Computed values

- pristine (100) surface of TiN, reaction [C5H4N]* + Mo(cht)(CO)3 → [C5H4N]Mo(cht)(CO)2* + CO (Mo(cht)(CO)3 = tricarbonyl(cycloheptatriene)molybdenum) at a full inhibitor layer of pyridine (bound by pyridine → C5H4N* + ½ H2; 4.5 per nm²), less one molecule per cell,, 1.78 nm² cell: r2SCAN+rVV10 (remark: not checked against measurements; a spectator ligand has slipped on or left its metal; its electronic state is in doubt) activation barrier (from the adsorbed state) 2.76 eV
- monoclinic HfO₂(001) (aminated, bridging NH₂: 3.8 nm⁻², bridging OH: 3.8 nm⁻²), reaction O-H* + Hf(NMe2)4 → O-Hf(NMe2)3* + HNMe2 (Hf(NMe2)4 = tetrakis(dimethylamido)hafnium), 1.06 nm² cell: ωB97M-V//r2SCAN+rVV10 (remark: r2SCAN+rVV10 missed its lab check on barriers; a lower path may exist; crowded by its periodic images; the slab has a lower form) activation barrier (from the adsorbed state) 0.42 eV, transition-state energy (relative to the separated reactants) -1.44 eV